a-SiO2 (4.1 OH/nm²), C atom (in a molecule with no bond to the surface; bonded to 3 H and C; one of 2 alike) of intact adsorbed acetone, coverage 0.69 per nm² | HSE06 ΔSCF on r2SCAN+rVV10 geometries (remark: its lab check passed, but had no case like this; one small patch, and a learned potential made the glass; the surface is metastable, as it has a lower form; at best metastable, as a reacted form is lower) | C 1s XPS peak position on a binding-energy scale zeroed at the adsorbate-free surface's vacuum level and calibrated with one measured line 291.07 eV
Si0.5Ge0.5(100)-2×1 with one Cl saturating the dangling bond of each dimer atom, etch step (*Ge)(*Si)GeCl2 + Cl2(g) → (*Si)GeCl3 + *GeCl (Cl2 breaking the Ge-Ge back bond; once the site has reacted with 1 Cl2), at the Ge that starts bonded to Cl at 2.18, Cl at 2.27, Si at 2.44 and Ge at 2.52 Å, whose 2.52 Å bond breaks, 1.22 nm² cell | r2SCAN+rVV10 (remark: this method missed its lab check on barriers; a lower path may exist; includes the strain of a crowded layer; one random arrangement of the alloy) | activation energy from the adsorbed state 0.40 eV | barrier height relative to the separated reactants 0.34 eV | activation energy of the reverse reaction 2.27 eV | overall Ea (max. rise from any state to a later state) 0.40 eV